First-principles data

Task: estimate the LAK result for In3Al2BN6 [P3m1, #156].
Answer: hole effective mass (harmonic mean over directions) 0.491 mₑ